Calculated properties

Within PBEsol ΔSCF on r2SCAN+rVV10 geometries, a C atom (in C8H23OSb2Si2; bonded to 2 H, O and C) of the adsorbed product of the step O-Sb(OEt)2* + Sb(SiMe3)3 → O-Sb(OEt)(Sb(SiMe3)2)* + SiMe3(OEt) (earlier: Sb(OEt)3 binds at O-H and loses OEt as EtOH) on α-cristobalite SiO2(101) with 4.9 single silanols per nm² (coverage 0.61 per nm²) (remark: not checked against measurements; the product may have lower forms; less sure, as electrons probably drifted into a level that the hole pulls down) is found to have a core-level C 1s binding-energy shift (relative to C bonded to 2 H, O and C in gaseous Sb(OEt)3) of 0.09 eV.
A C atom (in CH2O2; bonded to H and 2 O, and to Si of the surface) of reacted HCOOH (inserted into a surface Si-Si bond) on Si(100)-(2×1), with one NH2 and one H on each dimer, and every NH2 on the same side of the row (coverage 0.85 per nm²) was studied in PBEsol ΔSCF on r2SCAN+rVV10 geometries (remark: not checked against measurements; other products may be lower), where its ΔBE(C 1s) vs. C bonded to H and 2 O in HCOOH(g) equals -4.30 eV.
Within RPBE ΔSCF on r2SCAN+rVV10 geometries, a C atom (bonded to 3 C and Ru; one of 2 alike) of intact adsorbed (2,4-dimethylpentadienyl)(ethylcyclopentadienyl)ruthenium on bare Mo(110) (coverage 0.89 per nm²) (remark: not checked against measurements; partly dissociated, with a bond stretched by over 18%) is found to have a core-level C 1s binding-energy shift (relative to C bonded to 3 C and Ru in gaseous Ru(EtCp)(dmpd), a mean over 2 such atoms, after adding the adsorbate-free surface's work function) of -0.81 eV.
A C atom (bonded to H, 2 C and Ru; one of 7 alike) of intact adsorbed Ru(EtCp)2 on bare m-HfO2(-111) surface (adsorbed at a surface density of 0.76 × 10¹⁴ per cm²) was studied in HSE06 ΔSCF on r2SCAN+rVV10 geometries (remark: not checked against measurements), where its core-level C 1s binding-energy shift (relative to C bonded to H, 2 C and Ru in gaseous Ru(EtCp)2, a mean over 7 such atoms) equals 0.18 eV.
Within r2SCAN ΔSCF, Ti on Si's site next to interstitial C in 4H-SiC (space group P63mc) (4H polytype, charge 0, on the Si site with 4 C at 1.88 to 1.89 Å and the C site with 4 Si at 1.89 Å, atom: C with 1 C at 1.34 Å, 1 Si at 1.73 Å and 1 Ti at 2.01 Å, part of the defect) (remark: such values missed their lab check; less sure, as charge may have moved towards the hole) is found to have a C 1s XPS chemical shift vs. the mean of all carbon sites in the defect-free crystal of 0.41 eV and a final-state contribution to the C 1s core-level shift relative to the average over C sites in the perfect crystal of -0.39 eV.
A C atom (in C9H24HfN3; bonded to 3 H and N; one of 3 alike) of the adsorbed product of the step O-H* + Hf(NEtMe)4 → O-Hf(NEtMe)3* + HNEtMe on hydroxylated α-Al2O3(0001) slab carrying 15.3 bridging OH groups per square nanometer of surface (adsorbed at a surface density of 0.73 × 10¹⁴ per cm²) was studied in PBEsol ΔSCF on r2SCAN+rVV10 geometries (remark: not checked against measurements; the product may have lower forms), where its C 1s core-level shift (CLS) vs. C bonded to 3 H and N in gas-phase TEMAH, averaged over 4 such atoms equals -1.48 eV.
Within r2SCAN ΔSCF on r2SCAN+rVV10 geometries, a C atom (bonded to 2 H, O and C) of intact adsorbed EtOH on amorphous Ta2O5 with 4.7 OH per nm² (coverage 0.79 per nm²) (remark: not checked against measurements; one small patch, and a learned potential made the glass; the surface is metastable, as it has a lower form) is found to have a C 1s binding energy shift relative to gas-phase C2H5OH (C bonded to 2 H, O and C) of -0.97 eV, an initial-state part of the C 1s shift (relative to C bonded to 2 H, O and C in gaseous EtOH) of 0.37 eV and a final-state (screening) part of the C 1s shift (relative to C bonded to 2 H, O and C in gaseous EtOH) of -1.34 eV.
Within HSE06 ΔSCF on r2SCAN+rVV10 geometries, a C atom (in C2H6N; bonded to 3 H and N; C-N 1.40 Å) of reacted SiH(NMe2)3 (split into C4H12N2Si (on Ga and O), H (on Ga) and C2H6N (on Ga)) on clean (010) surface of β-Ga2O3 (adsorbed at a surface density of 0.73 × 10¹⁴ per cm²) (remark: not checked against measurements; the surface is metastable, as it has a lower form; other products may be lower) is found to have a C 1s CLS (ref.: C bonded to 3 H and N in SiH(NMe2)3 gas) of 0.25 eV.
A C atom (in C2H5S; bonded to 3 H and C) of reacted EtSH (split into C2H5S (on Zr) and H (on O)) on bare m-ZrO2(001) surface (adsorbed at a surface density of 0.93 × 10¹⁴ per cm²) was studied in PBEsol ΔSCF on r2SCAN+rVV10 geometries (remark: not checked against measurements; the surface is metastable, as it has a lower form; other products may be lower), where its C 1s core-electron binding energy shift (ΔCEBE) from C bonded to 3 H and C in an isolated EtSH molecule equals -0.97 eV.
Within CCSD(T) with a fixed core hole on r2SCAN+rVV10 geometries, a C atom (bonded to 3 H and C) of gaseous acetonitrile (MeCN) (free molecule) is found to have a C 1s chemical shift referenced to the carbon atom bonded to 4 H in the free CH4 molecule of 1.89 eV.
A C atom (in C4H10Al; bonded to 2 H, C and Al; one of 2 alike) of reacted AlEt3 (split into C4H10AlCl (with Cl from the slab, with no bond to the surface) and C2H5 (on Si)) on Cl-terminated Si0.5Ge0.5(100)-(2×1) (one Cl per dimer atom) (adsorbed at a surface density of 0.82 × 10¹⁴ per cm²) was studied in HSE06 ΔSCF on r2SCAN+rVV10 geometries (remark: not checked against measurements; one random arrangement of the alloy; other products may be lower), where its carbon 1s core-electron binding energy shift (ΔCEBE) from C bonded to 2 H, C and Al in an isolated Al(C₂H₅)₃ molecule equals -0.98 eV.
Within r2SCAN ΔSCF on r2SCAN+rVV10 geometries, a C atom (bonded to 3 H and F) of intact adsorbed CH3F on bare TiN(100) (coverage 0.86 per nm²) (remark: not checked against measurements; the hole is probably overscreened in this small cell) is found to have a C 1s CLS (reference: C bonded to 3 H and F in CH3F gas, WF of the adsorbate-free surface added) of -2.67 eV and a final-state (screening) part of the C 1s shift (relative to C bonded to 3 H and F in gaseous CH3F, after adding the adsorbate-free surface's work function) of -3.32 eV.
A C atom (bonded to 3 H and Si; one of 2 alike) of intact adsorbed SiMe2(OMe)2 on clean Cu(111) surface (adsorbed at a surface density of 1.14 × 10¹⁴ per cm²) was studied in r2SCAN ΔSCF on r2SCAN+rVV10 geometries (remark: not checked against measurements; the hole is probably overscreened in this small cell), where its core-level C 1s binding-energy shift (relative to C bonded to 3 H and Si in gaseous SiMe2(OMe)2, after adding the adsorbate-free surface's work function) equals -0.21 eV and its final-state (screening) part of the C 1s shift (relative to C bonded to 3 H and Si in gaseous SiMe2(OMe)2, after adding the adsorbate-free surface's work function) equals -1.77 eV.
Within r2SCAN ΔSCF on r2SCAN+rVV10 geometries, a C atom (bonded to 3 H and N; C-N 1.35 Å; one of 2 alike) of intact adsorbed ZrCp(NMe2)3 on Ir(111), with a quarter layer of O in fcc hollows (2×2) (coverage 0.98 per nm²) (remark: not checked against measurements) is found to have a C 1s binding energy plus the adsorbate-free surface's work function, minus the 1s binding energy of C bonded to 3 H and N in gas-phase ZrCp(NMe2)3 of -0.37 eV.
A C atom (in C5HF6O2; bonded to H and 2 C) of reacted hexafluoroacetylacetone (enol) (split into C5HF6O2 (on Sn) and H (on O)) on bare (110)-oriented surface of rutile-structured SnO2 (adsorbed at a surface density of 0.78 × 10¹⁴ per cm²) was studied in PBEsol ΔSCF on r2SCAN+rVV10 geometries (remark: not checked against measurements; other products may be lower), where its ΔEB(C 1s) relative to C bound to H and 2 C in gaseous H(hfac) equals -1.22 eV.
Within all-electron r2SCAN ΔSCF on r2SCAN+rVV10 geometries, a C atom (bonded to H and 2 N; C-N 1.32 to 1.34 Å) of gaseous 1,2,4-triazole (free molecule) is found to have a C 1s chemical shift referenced to the carbon atom bonded to 4 H in the free CH4 molecule of 1.90 eV.
A C atom (bonded to 3 Si at 1.85 to 1.86 Å and 1 Sb at 2.16 Å; bonded to the added Sb; 1.4 Å into the 4H-SiC from the interface at the Si face (0001) of 4H-SiC) at a Si dangling bond (backed by three C) with Sb in place of the Si (charge 0; 0.3 Å into the 4H-SiC from the interface at the Si face (0001) of 4H-SiC) in a stack of SiO2 on polar 4H-SiC surfaces was studied in PBEsol ΔSCF on HSE06 geometries (remark: atoms' shifts narrowly missed their lab check; one small model of the interface), where its C 1s XPS chemical shift from the mean binding energy in the defect-free 4H-SiC interior equals -0.16 eV, its initial-state contribution to the C 1s core-level shift relative to the mean line position inside defect-free 4H-SiC equals -0.12 eV and its C 1s final-state shift with respect to the mean line in the interior of pristine 4H-SiC equals -0.04 eV.
A C atom (bonded to H, 2 C and Ru; C-C 1.42 to 1.43 Å, C-Ru 2.30 Å; one of 5 alike) of intact adsorbed RuCp2 on clean RuAl(110) (adsorbed at a surface density of 1.00 × 10¹⁴ per cm²) was studied in RPBE ΔSCF on r2SCAN+rVV10 geometries (remark: not checked against measurements; partly dissociated, with a bond stretched by over 18%; at best metastable, as a reacted form is lower), where its vacuum-referenced C 1s binding-energy shift (work function of the adsorbate-free surface added) vs. C bonded to H, 2 C and Ru in gas-phase bis(cyclopentadienyl)ruthenium equals -0.84 eV.
Within HSE06 ΔSCF on r2SCAN+rVV10 geometries, a C atom (in C6H16NSi; bonded to H, N and 2 C; one of 2 alike) of reacted SiH3(NiPr2) (split into C6H16NSi (on Cu and O) and H (on Cu)) on bare Cu2O(111) (coverage 0.81 per nm²) (remark: not checked against measurements; another termination may be more stable; the surface is metastable, as it has a lower form; includes a rearrangement of the slab; other products may be lower; less sure, as electrons probably drifted into a level that the hole pulls down) is found to have a core-level C 1s binding-energy shift (relative to C bonded to H, N and 2 C in gaseous SiH3(NiPr2)) of 0.14 eV.
A C atom (in C6H17HfN3; bonded to 3 H and N; 4.6 Å above the adsorbate-free surface's top heavy atom; one of 3 alike) of reacted Hf(NMe2)4 (split into C6H17HfN3 (on N and Si), H (on N) and C2H6N (on Si)) on clean (10-10) surface of β-Si3N4 (adsorbed at a surface density of 0.76 × 10¹⁴ per cm²) was studied in PBEsol ΔSCF on r2SCAN+rVV10 geometries (remark: not checked against measurements; other products may be lower), where its C 1s core-level shift (CLS) vs. C bonded to 3 H and N in gas-phase TDMAH, averaged over 8 such atoms equals 1.44 eV.
A C atom (in C2H3O2; bonded to 3 H and C) of reacted acetic acid (split into C2H3O2 (on Zn) and H (on O)) on bare wurtzite ZnO(10-10) (coverage 0.75 per nm²) was studied in HSE06 ΔSCF on r2SCAN+rVV10 geometries (remark: not checked against measurements; other products may be lower), where its C 1s core-level shift with respect to C bound to 3 H and another C in gaseous AcOH equals -1.16 eV.
A C atom (bonded to 3 H and Si; one of 3 alike) of intact adsorbed SiMe3(NMe2) on clean Ge(100)-p(2×2) surface with asymmetric dimers (adsorbed at a surface density of 0.78 × 10¹⁴ per cm²) was studied in HSE06 ΔSCF on r2SCAN+rVV10 geometries (remark: not checked against measurements), where its C 1s binding energy shift vs. C bound to 3 H and Si in gas-phase DMATMS equals -0.22 eV.
Within r2SCAN ΔSCF on r2SCAN+rVV10 geometries, a C atom (in C2H6Al; bonded to 3 H and Al; one of 2 alike) of the adsorbed product of the step AlMe3 → AlMe2* + Me* on clean Co(0001) surface (adsorbed at a surface density of 1.19 × 10¹⁴ per cm²) (remark: not checked against measurements; the product may have lower forms) is found to have a vacuum-referenced C 1s BE shift (adsorbate-free substrate's work function added) from the vapor-phase AlMe3 value for C with bonds to 3 H and Al of -1.42 eV, an initial-state part of the C 1s shift (relative to C bonded to 3 H and Al in gaseous AlMe3, after adding the adsorbate-free surface's work function) of 0.77 eV and a final-state (screening) part of the C 1s shift (relative to C bonded to 3 H and Al in gaseous AlMe3, after adding the adsorbate-free surface's work function) of -2.19 eV.
Within RPBE ΔSCF on r2SCAN+rVV10 geometries, a C atom (in C6H8Ru; bonded to H, 2 C and Ru; one of 4 alike) of reacted (benzene)(1,3-cyclohexadiene)ruthenium (split into C6H8Ru (on O and Ru) and C6H6 (with no bond to the surface)) on Ru(0001)-(2×2) with 0.25 ML of O in hcp sites (adsorbed at a surface density of 0.99 × 10¹⁴ per cm²) (remark: not checked against measurements; other products may be lower) is found to have a core-level C 1s binding-energy shift (relative to C bonded to H, 2 C and Ru in gaseous Ru(C6H6)(chd), a mean over 4 such atoms, after adding the adsorbate-free surface's work function) of -0.35 eV.
A C atom (bonded to 3 H and Al; C-Al 2.00 Å; one of 2 alike) of intact adsorbed AlMe3 on AlN(10-10), with one NH2 on each top Al and one H on each top N (coverage 1.08 per nm²) was studied in HSE06 ΔSCF on r2SCAN+rVV10 geometries (remark: not checked against measurements), where its C 1s core-electron binding energy shift (ΔCEBE) relative to C attached to 3 H and Al in an isolated Al(CH3)3 molecule equals -2.25 eV.